r2SCAN+rVV10 predicts that Bi₂Ca₂O₅ in P1̄, no. 2 has an elastic shear modulus of 30 GPa and a Young's modulus E of 77 GPa.